DFT results

## β-Si3N4 (P63/m), vacancy of Si next to interstitial O, in its lowest form at each charge
DFT (r2SCAN) results
remark: the supercell may bias an open shell's anisotropy; not checked against measurements
lowest principal value of the elastic dipole (positive if it expands the crystal) (charge -3, Fermi level at the valence band top): 7.0 eV
middle principal value of the elastic dipole (positive if it expands the crystal) (charge -3, Fermi level at the valence band top): 13.5 eV
highest principal value of the elastic dipole (positive if it expands the crystal) (charge -3, Fermi level at the valence band top): 17.5 eV